Simulation summary

Within DFT (r2SCAN), V2Sb2Ga2O9 [Pbam] is found to have a net moment of 0.00 μB per atom.
WFeB [Fmmm, no. 69] was studied in DFT (PBE), where its net moment equals 0.00 μB per atom.
Within PBE+U, SrMnSiO₄ [P2₁2₁2₁, no. 19] is found to have a net moment of 0.00 μB per atom.
Within DFT (PBE), CoCu [I4₁/amd, no. 141] is found to have a net moment of 0.82 μB per atom.
NaMnO2 [P-1] was studied in HSE03, where its net moment equals 0.00 μB per atom.
VO₂ [P4₂/mnm, no. 136] (in the NbO₂ lattice) was studied in revTPSS, where its net moment equals 0.33 μB per atom.
Na₂CaV₂O₇ [I4/mmm, no. 139] was studied in PBE+U, where its net moment equals 0.00 μB per atom.
V4AlSe8 [F-43m] was studied in DFT (PBEsol), where its net moment equals 0.38 μB per atom.
Within DFT (r2SCAN), FeAg [R3̄m, no. 166] is found to have a net moment of 1.49 μB per atom.
Within PW91, CuInO₂ [P6̄m2, no. 187] is found to have a net moment of 0.07 μB per atom.
Within PW91, VFeNiSi [I4̄m2, no. 119] is found to have a net moment of 0.00 μB per atom.
K3MoI6 [Fm-3m] (on the lattice of K3MoBr6) was studied in HSE06@PBE, where its net moment equals 0.30 μB per atom.
Li3V3ZnO8 [C2/m] was studied in DFT (r2SCAN), where its net moment equals 0.13 μB per atom.
Within PBE+U, GdPd₃Ga₂ [P6/mmm, no. 191] is found to have a net moment of 1.22 μB per atom.
TiF [P6₃mc, no. 186] (at a pressure of 10 GPa) was studied in DFT (r2SCAN), where its net moment equals 0.46 μB per atom.
Within revPBE, MnNiAsBr [P3m1] is found to have a net moment of 0.75 μB per atom.